DFT results

[HSE06] sapphire (Al2O3), Cu interstitial defect, charge +3, spin 1, about S6 symmetry, nucleus: Al with 6 O at 1.80 to 1.98 Å, 2.28 Å from the atom with the most spin, mean of 2 alike (remark: the isotropic part lacks core polarization): isotropic ²⁷Al hyperfine coupling a = -5.84 MHz, axial ²⁷Al hyperfine coupling b (A∥ = a + 2b) = 0.63 MHz
[PBEsol on HSE06 geometries] w-AlN, O dopant on a N site complexed with an Al vacancy, charge -1, spin 1/2, about C1 symmetry, nucleus: Al with 4 N at 1.87 to 1.89 Å, 1.88 Å from the atom with the most spin (remark: the isotropic part lacks core polarization): isotropic ²⁷Al hyperfine coupling a = -18.3 MHz, axial ²⁷Al hyperfine coupling b (A∥ = a + 2b) = 1.07 MHz